Q: What does r2SCAN + T-matrix and Boltzmann transport give for a Cr dopant on a Ga site in corundum-type Ga<sub>2</sub>O<sub>3</sub> (neutral charge state, spin moment 3 μ<sub>B</sub>, defect density 1×10²⁰ cm⁻³, orientationally averaged) (remark: this method missed its lab check; leaves out scattering by the defect's spin or reorientation)?
A: The reduction of the lattice thermal conductivity at 300 K is 2.0 % and the added thermal resistivity at 300 K is 1.2 m K/kW.

Task: estimate the rev-vdW-DF2//r2SCAN+rVV10 result for the reaction MoF6 → MoF5* + F* (dissociative adsorption) on bare Cu(111) (0.88 nm² cell) (remark: not checked against measurements; the path was followed in a higher electronic state).
Answer: reaction energy (from the separated reactants to the product) 0.25 eV

Q: What does LAK on r2SCAN geometries give for a Zn atom (bonded to 4 O at 1.85 to 1.99 Å) in In-Zn-O in the amorphous phase (In:Zn at. ratio 1:1) (melt-quench model no. 5, without defects) (remark: such values missed their lab check; a learned potential made the glass)?
A: The quadrupole coupling C_Q of ⁶⁷Zn is -23.0 MHz.

Q: What does DFT (r2SCAN) give for a pair made of a Mg dopant on an Al site and a H interstitial defect in rhombohedral AlLaO<sub>3</sub> (charge -2, C1 symmetry, local vibrational mode: the 2nd highest of 3) (remark: may depend on the cell's size and k-points)?
A: The harmonic wavenumber is 1170 cm-1 and the harmonic wavenumber (D in place of the defect's H) is 856 cm-1.

Q: What does r2SCAN+rVV10//rev-vdW-DF2 give for atomic Cl adsorbed on Al/Ru-terminated RuAl(110) (remark: the same calculation in rev-vdW-DF2 missed its lab check; the slab's lower magnetic state isn't used)?
A: The adsorption energy (negative if bound) is -3.81 eV and the formation energy (against HCl(g) and H2(g)) is -1.55 eV.

Task: estimate the DFT-PBEsol result for the band of the antisymmetric C-H stretch of CH3 bonded to C (2 modes per cell) at the reacting site after the step O-H* + SiMe3(OEt) → O-SiMe2(OEt)* + CH4 on hydroxylated α-cristobalite SiO<sub>2</sub>(101) (single silanols, 4.9 OH/nm²) (1.6 nm² per periodic cell) (remark: not checked against measurements; the product may have lower forms; rough, from few k-points).
Answer: infrared intensity (per cell, summed over both in-plane directions) 11 km/mol

Task: estimate the PBEsol ΔSCF on r2SCAN+rVV10 geometries result for a Cl atom (in Cl3Si; bonded to Si) of the adsorbed product of the step SiCl4 → SiCl3* + Cl* on bare Co(0001) (coverage 1.19 per nm²) (remark: not checked against measurements; the product may have lower forms).
Answer: core-level Cl 2p3/2 binding-energy shift (relative to Cl bonded to Si in gaseous SiCl4, after adding the adsorbate-free surface's work function) -2.70 eV

Task: estimate the hybrid DFT (HSE06) result for S on C's site next to interstitial F in 4H-SiC (P63mc) (4H polytype, charge 0, spin 1/2, on the hexagonal site of C, about Cs symmetry, nucleus: Si with 4 C at 1.87 to 1.89 Å, 3.12 Å from the atom with the most spin, mean of 2 alike) (remark: probably depends on the cell's size).
Answer: net spin on the atom (in its Voronoi cell) 0.016 electrons, net s spin on the atom (in its PAW sphere) 0.003 electrons, net p spin on the atom (in its PAW sphere) 0.004 electrons and net d spin on the atom (in its PAW sphere) 0.002 electrons

Task: estimate the r2SCAN+rVV10 result for the etch step (*N)3Si(OH) + H2O(g) → (*N)2Si(OH)2 + *NH (H2O breaking the Si-N back bond, with a neighbouring group of the surface as the proton's relay) on a-Si<sub>3</sub>N<sub>4</sub> with 4.3 NH<sub>2</sub>/nm² and 4.3 NH/nm² (central Si with r(Si–O) = 1.65 Å and r(Si–N) = 1.73, 1.78, 1.79 Å before reaction, scissile bond 1.73 Å, A<sub>cell</sub> = 1.16 nm²) (remark: its edge-sharing tetrahedra may be unusually reactive; one patch of a glass that a learned potential made; one site of one small amorphous model; the surface is metastable, as it has a lower form).
Answer: zero-point correction to the reaction energy (from the separated reactants to the product) 0.17 eV

Task: estimate the DD-PBE0 on HSE06 geometries result for a pair made of a Sc dopant on an Al site and a N vacancy defect in w-AlN (charge +2, spin 1/2, about Cs symmetry, nucleus: N with 4 Al at 1.84 to 1.92 Å, 3.65 Å from the atom with the most spin, mean of 2 alike).
Answer: isotropic ¹⁴N hyperfine coupling a 6.95 MHz, axial ¹⁴N hyperfine coupling b (A∥ = a + 2b) 2.09 MHz, quadrupole coupling eQVzz/h of ¹⁴N 0.48 MHz and net spin on the atom (in its Voronoi cell) 0.039 electrons

Q: What does HISS give for an In dangling bond (back-bonded to two As and one O) near the Al<sub>2</sub>O<sub>3</sub>/In-terminated InAs(001) interface (0.7 Å into the InAs from interface 2, the lower cation-terminated (001) face of InAs against Al2O3, total charge 0, reaction: In• + HF → In-F + H) (remark: one path at one site in one model; not checked against measurements)?
A: The reaction energy from separated reactants to separated products is 0.84 eV.

Q: What does PBE0-D3(BJ) on r2SCAN+rVV10 geometries give for one triplet O2 molecule in amorphous phase of HfO<sub>2</sub> (lowest-energy site in one cell, centered 2.2 Å from the nearest atom of the pristine glass, shortest O–O contact 2.45 Å) (remark: not checked against measurements; a learned potential made the glass; the search can miss sites where the gas takes an electron or reacts)?
A: The solution energy (from the free gas, negative if bound) is 1.26 eV.

Q: What does PBEsol ΔSCF on r2SCAN+rVV10 geometries give for an Al atom (bonded to 2 C and Cl, and to O of the surface) of intact adsorbed AlMe2Cl on non-crystalline Si<sub>2</sub>N<sub>2</sub>O with 1.7 NH<sub>2</sub>, 3.4 OH and 3.4 NH terminations per nm² (areal coverage of 0.85 per square nanometer) (remark: not checked against measurements; one small patch, and a learned potential made the glass; the surface is metastable, as it has a lower form)?
A: The core-level Al 2p3/2 binding-energy shift (relative to Al bonded to 2 C and Cl in gaseous AlMe2Cl) is -2.07 eV.

Task: estimate the harmonic transition-state theory on RPBE//rev-vdW-DF2 result for the reaction IrO(Cp)* → IrO* + (Cp)* on Ir(100).
Answer: log10 of the backward rate constant in s⁻¹ (300 °C, per site at unit coverages) -2.5

Task: estimate the LAK on r2SCAN geometries result for the metal with the most spin at an O vacancy holding one H (charge 0; with one electron trapped on metals) in Ga-Zn-O in the amorphous phase (Ga:Zn at. ratio 1:1) (remark: not checked against measurements; a learned potential made the glass; the isotropic part lacks core polarization; such forms are almost never the stable ones; some sites may ionize in a larger cell).
Answer: isotropic ⁶⁹Ga hyperfine coupling (mean over 24 sites where that is Ga) 2421 MHz, isotropic ⁶⁹Ga hyperfine coupling (lowest of 24 sites where that is Ga) 687 MHz, isotropic ⁶⁹Ga hyperfine coupling (highest of 24 sites where that is Ga) 4533 MHz and scatter (1σ) of the isotropic ⁶⁹Ga hyperfine coupling (over 24 sites where that is Ga) 1022 MHz

Task: estimate the rev-vdW-DF2 result for the reaction AlHF* → AlF* + H* on Al-terminated NiAl(100) (remark: this method missed its lab check).
Answer: activation barrier from the adsorbed reactant 0.38 eV

Q: What does optB88-vdW//rev-vdW-DF2 give for the reaction Cu(Me-amd)* + H* → Cu* + HMe-amd* on Al-terminated θ-CuAl2(001) precovered with 16.4 H per nm² (1.46 nm² cell, HMe-amd: N,N'-dimethylacetamidine, Me-amd: N,N'-dimethylacetamidinate) (remark: the same calculation in rev-vdW-DF2 missed its lab check on clean surfaces' barriers; the surface itself rearranges; the layer rearranges into a higher form than its reference, and a lower one may exist; an adsorbed state may be short-lived; it may split as it lands; the barrier may be too high, as the path starts above the reactants' lowest state; the search may have missed a lower arrangement of the layer; may include a further rebuilding of the surface; a lower path, on which other bonds change too, may exist; the barrier may be too low, as DFT didn't follow the whole path; DFT didn't follow the whole path)?
A: The activation barrier from the separately adsorbed reactants is 2.64 eV.

Task: estimate the hybrid DFT (HSE06) result for a pair made of a N dopant on an O site and a N dopant on an O site in rock-salt MgO (charge +3, spin 1/2, about C2v symmetry, nucleus: N with 1 N at 1.19 Å and 6 Mg at 2.17 to 2.54 Å, part of the defect and with the most spin).
Answer: net p spin on the atom (in its PAW sphere) 0.307 electrons

Task: estimate the DFT (r2SCAN) result for a pair made of As on a lattice site and a H interstitial defect in diamond-cubic Ge (Fd-3m) (at the measured lattice, charge 0, C3v symmetry, local vibrational mode: the highest of 2, mainly a stretch of Ge-H) (remark: the cell may be too small).
Answer: share of the mode's kinetic energy (on the defect's H) 0.99 and angle of the motion from a ⟨111⟩ direction (for the defect's H) 0 degrees

Q: What does r2SCAN with HSE06 band edges give for a K interstitial defect in BN (F-43m) (atoms exchanged with reservoirs of the pure elements) (remark: a lower state may be missing; not converged with the cell's size; not checked against measurements)?
A: The formation energy with Fermi level in mid gap is 23.07 eV and the most stable charge with Fermi level in mid gap is 1 e.

Task: estimate the transition-state theory on rev-vdW-DF2//r2SCAN+rVV10 result for the etch step (*Si)2(*SiI)SiI + HCl(g) → (*Si)2SiICl + *SiHI (HCl breaking the Si-Si dimer bond) on Si(100)-(2×1), with one I on each dimer atom (1.18 nm² cell) (remark: r2SCAN+rVV10 missed its lab check on barriers; includes the strain of a crowded layer).
Answer: log10 of the rate of crossing the barrier in s⁻¹ (from the gas at 1 Torr, per free site, 25 °C) -32.6, log10 of the rate of crossing the barrier in s⁻¹ (from the gas at 1 Torr, per free site, 250 °C) -17.5, log10 of the rate of crossing the barrier in s⁻¹ (from the gas at 1 Torr, per free site, 600 °C) -9.4, log10 of the rate constant of crossing the barrier in s⁻¹ (from the adsorbed state, 25 °C) -26.9 and log10 of the rate constant of crossing the barrier in s⁻¹ (from the adsorbed state, 250 °C) -10.7

Q: What does DFT (r2SCAN) give for an O atom (bonded to 1 In and 2 Ga; 2.58 Å from the defect) at interstitial H (charge -1; as H on metal; nearest metals Ga at 1.7 Å, Ga at 2.0 Å, In at 3.1 Å, In at 3.1 Å and In at 3.3 Å) in amorphous In-Ga oxide (In:Ga = 1:1) (remark: not checked against measurements; a learned potential made the glass; usually not the lowest form at this charge; without the cell's charged background, about 0.2 eV higher per unit of positive charge; with the core hole its sign may differ)?
A: The initial-state O 1s binding-energy shift (relative to its element's mean in the defect-free film) is -0.04 eV and the initial-state O 1s binding-energy shift (relative to the same atom without the defect) is -0.24 eV.

Q: What does harmonic transition-state theory on rev-vdW-DF2 give for the reaction NiCp2* → Ni(Cp)* + (Cp)* on Ni/Si-terminated NiSi(111) precovered with 7.8 Ni per nm² (slab cell with a surface area of 1.54 nm²) (remark: this method missed its lab check on clean surfaces' barriers; may be too fast, as any rise to the separated fragments isn't counted)?
A: The log10 of the reaction probability per collision from the gas (300 °C) is 0.0.

Task: estimate the RPBE on r2SCAN geometries result for Pt diffusion by exchange with a vacancy in AlOs (Pm-3m) (replacing osmium, with an osmium-site vacancy as its partner) (remark: not checked against measurements).
Answer: solute-vacancy binding energy (positive if they attract) 0.19 eV

Task: estimate the r2SCAN on HSE06 geometries result for a Mn dopant on a Sn site in rutile O<sub>2</sub>Sn (P4<sub>2</sub>/mnm) (charge -1, spin 2, about C2h symmetry, nucleus: O with 2 Sn at 2.04 Å and 1 Mn at 2.05 Å, 2.05 Å from the atom with the most spin, mean of 2 alike).
Answer: quadrupole coupling eQVzz/h of ¹⁷O 6.28 MHz and net spin on the atom (in its Voronoi cell) 0.026 electrons

Task: estimate the rev-vdW-DF2//r2SCAN+rVV10 result for the reaction H2O(g) → O(surface) + H2(g) on initially bare Ag(100), after adsorbing 0.8 O per nm² (1.33 nm² cell) (remark: r2SCAN+rVV10 missed its lab check).
Answer: mean reaction energy (from zero up to this coverage) 1.63 eV

Task: estimate the PBEsol on HSE06 geometries result for a Mn dopant on an Al site in α-Al<sub>2</sub>O<sub>3</sub> (R-3c) (charge +1, spin 3/2, about C3 symmetry, nucleus: Al with 6 O at 1.85 to 1.97 Å, 3.49 Å from the atom with the most spin, mean of 3 alike) (remark: the sign means little, as η is near 1).
Answer: quadrupole coupling eQVzz/h of ²⁷Al 2.20 MHz

Task: estimate the DFT (r2SCAN) result for an additional Sn atom in phosphosilicate glass (PSG) containing one P atom for every eight Si atoms (for q = +3, averaged over cells with only the lowest-energy site of each counted) (remark: this method missed its lab check; the glass is a bond-switching model; charge or spin leaves the guest in some cells).
Answer: distance from Sn to its nearest atom 2.01 Å

Q: What does DFT (LDA) give for AlN in the NaCl (B1) structure containing 16.7% indium and 16.7% gadolinium on the metal sites (fully relaxed, single Al<sub>32</sub>In<sub>8</sub>Gd<sub>8</sub>N<sub>48</sub> SQS) (remark: the same calculation in r2SCAN+rVV10 missed its lab check)?
A: The energy relative to the wurtzite phase is 338.1 meV per formula unit.

Q: What does HSE06 ΔSCF on r2SCAN geometries give for a pair made of a La dopant on a Zr site and a H interstitial defect in monoclinic O<sub>2</sub>Zr (charge -2, atom: O with 2 Zr at 1.99 to 2.12 Å, 1 La at 2.29 Å and 1 O at 2.44 Å, 2.3 Å from the defect) (remark: such values missed their lab check)?
A: The core-level O 1s binding-energy shift (relative to the same site in the perfect crystal) is -0.88 eV and the core-level O 1s binding-energy shift (relative to the mean over O's sites in the perfect crystal) is -1.13 eV.

Q: What does DFT (r2SCAN) give for Au interstitial migration in zinc-blende GaP (path: the lowest for long-range travel, charge -1) (remark: not checked against measurements)?
A: The migration barrier is 1.09 eV.

Q: What does HSE06 on r2SCAN+rVV10 geometries give for Be and Sn co-doped wurtzite GaN (25% and 25% of cation sites, respectively) (fully relaxed, one Ga<sub>24</sub>Be<sub>12</sub>Sn<sub>12</sub>N<sub>48</sub> SQS, uniform switching through the layered hexagonal (P6_3/mmc) structure) (remark: not checked against measurements)?
A: The switching barrier is 354.0 meV per formula unit.